| compound | space group | case | method | remark | result |
|---|---|---|---|---|---|
| an extra Ag atom in amorphous Si2N2O | - | charge +1, mean over cells | DFT (r2SCAN) | a learned potential made the glass; the guest binds to a flaw of the glass in some cells | Bader charge of Ag (at the start of migration) 0.66 e; net spin moment (at the start of migration) 0.0 μB; distance from Ag to its nearest atom (at the start of migration) 2.29 Å; strain energy of the glass (at the start of migration) 0.28 eV |
| CoCp2 adsorbed on bare θ-TaN(0001), ending in Ta | - | molecular adsorbate, areal density 1.12 nm⁻² | vdW-DF2 | the same calculation in r2SCAN+rVV10 missed its lab check; partly dissociated, with a bond stretched by over 18%; the surface is metastable, as it has a lower form | adsorption energy (negative if bound) -3.79 eV |
| h-BN | P63/mmc | N on B's site next to O on N's site, at the measured lattice, charge 0, spin 1/2, about Cs symmetry, nucleus: N with 1 N at 1.39 Å and 2 B at 1.44 to 1.48 Å, 1.39 Å from the atom with the most spin, mean of 2 alike | hybrid DFT (HSE06) | - | principal ¹⁴N hyperfine value (smallest in size) 4.26 MHz; principal ¹⁴N hyperfine value (middle in size) -5.45 MHz; principal ¹⁴N hyperfine value (largest in size) -6.41 MHz; core-polarization part of the isotropic ¹⁴N hyperfine coupling -2.39 MHz |
| amorphous In-Ga oxide (In:Ga = 1:1) | - | In atom (bonded to 5 O at 2.10 to 2.15 Å), defect-free, quenched sample 6 | LAK on r2SCAN geometries | such values missed their lab check, which had only other elements; a learned potential made the glass | quadrupole coupling C_Q of ¹¹⁵In 193 MHz |
| monoclinic O2Zr | P21/c, no. 14 | Sr-Nb pair (SrZr–NbZr), charge 0, spin 1/2, about C1 symmetry, nucleus: Nb with 7 O at 1.83 to 2.30 Å, part of the defect, 3.92 Å from the atom with the most spin | DD-PBE0 on HSE06 geometries | this charge is never the stable one | net spin on the atom (in its Voronoi cell) 0.000 electrons |
| reaction Rh(C2H4)2Cp(g) + 5/2 N2H4(g) → Rh(s) + 2 C2H4(g) + 5 HCN(g) + 5 H2(g) | - | - | r2SCAN+rVV10//rev-vdW-DF2 | this method missed its lab check, putting depositions too far uphill | electronic reaction energy 6.52 eV; reaction free energy with each gas at 1 bar (200 °C) -0.83 eV; reaction free energy with each gas at 1 bar (300 °C) -2.05 eV; reaction free energy with each gas at 1 bar (400 °C) -3.28 eV |
| pre-reaction complex of the gas-phase ligand exchange Si(OCH3)4 + Zn(C2H5)2 → Si(CH2CH3)(OCH3)3 + Zn(C2H5)(CH3O) | - | spin singlet | PW6B95-D3(BJ)//ωB97X-D3(BJ) | not checked against measurements | enthalpy at 298 K relative to the separated reactants -32.5 kJ/mol |
| breaking of the germanium-germanium bond in GeH2(GeH3)-GeH3 (a molecular model of germanium) by the HF2⁻ ion in water | - | explicit solvation by 4 extra waters, 1 molar etchant, direct channel, not via an adduct | LC-ωPBE-D3(BJ)/SMD//B3LYP-D4 | this method missed its lab check | Gibbs energy of the reactant complex relative to the separated reactants (25 °C) 21.3 kJ/mol; Gibbs energy of the intermediate relative to the separated reactants (with the bond broken and a new group on the center, 25 °C) 160.6 kJ/mol |